Q: What does r2SCAN give for Sr₂Pd₂Pt (C2/c)?
A: The free-carrier plasma frequency is 2.43 eV, the rms Fermi velocity ⟨v_F²⟩^(1/2) is 4.03 ×10⁵ m/s, the figure of merit ρ0λ is 37.5 ×10⁻¹⁶ Ω m², the ωp,min is 2.01 eV, the maximum plasma frequency is 3.01 eV and the resistivity scaling figure of merit ρλ for the best axis is 23.5 ×10⁻¹⁶ Ω m².

Task: estimate the r2SCAN+rVV10 result for YFe (P6₃/mmc).
Answer: free-carrier plasma frequency 2.04 eV, rms Fermi velocity ⟨v_F²⟩^(1/2) 2.12 ×10⁵ m/s, figure of merit ρ0λ 28.6 ×10⁻¹⁶ Ω m², ωp,min 1.12 eV, maximum plasma frequency 2.37 eV and resistivity scaling figure of merit ρλ for the best axis 21.3 ×10⁻¹⁶ Ω m²